Simulation summary

DD-PBE0 on HSE06 geometries predicts that Si on Hf's site next to Si on Hf's site in HfO2 (Pca21) (charge -1, spin 1/2, about C1 symmetry, nucleus: O with 1 Si at 1.67 Å and 2 Hf at 2.05 to 2.24 Å, 1.67 Å from the atom with the most spin) (remark: this charge is never the stable one; the electron may be partly the host's own) has an isotropic hyperfine interaction with the oxygen-17 nucleus of -44.8 MHz, an anisotropic part b of the ¹⁷O hyperfine interaction (A∥ = a_iso + 2b) of -7.40 MHz and a Voronoi spin population of the atom of 0.045 electrons.
HSE06 predicts that a nearest-neighbor Si_Al–Si_Al pair in θ-Al2O3 (C2/m, #12) (charge +1, spin 1/2, on the Al site with 4 O at a mean 1.77 Å and the Al site with 4 O at a mean 1.77 Å, about Cs symmetry, nucleus: O with 1 Si at 1.71 Å and 3 Al at 2.00 to 2.06 Å, 1.71 Å from the atom with the most spin, mean of 2 alike) (remark: this charge is never the stable one) has an isotropic hyperfine interaction with the oxygen-17 nucleus of -64.8 MHz, an anisotropic part b of the ¹⁷O hyperfine interaction (A∥ = a_iso + 2b) of -7.29 MHz, a CQ(¹⁷O) of -3.40 MHz, an asymmetry parameter of the electric-field-gradient (EFG) tensor of 0.34, a Voronoi spin population of the atom of 0.056 electrons and a net s-electron spin within the atom's projector augmented-wave sphere of 0.007 electrons.
HSE06 gives a nearest-neighbor Sr_Hf–Ta_Hf pair in HfZrO4 (Pc, #7) (polar orthorhombic phase, Hf and Zr in alternate (001) planes, charge -2, spin 1/2, about C1 symmetry, nucleus: O with 1 Ta at 2.04 Å, 1 Zr at 2.13 Å and 1 Hf at 2.14 Å, 2.04 Å from the atom with the most spin) an isotropic hyperfine interaction with the oxygen-17 nucleus of 3.92 MHz, an anisotropic part b of the ¹⁷O hyperfine interaction (A∥ = a_iso + 2b) of -3.82 MHz, a CQ(¹⁷O) of 2.55 MHz, an asymmetry parameter of the electric-field-gradient (EFG) tensor of 0.26, a Voronoi spin population of the atom of 0.042 electrons and a net s-electron spin within the atom's projector augmented-wave sphere of -0.001 electrons.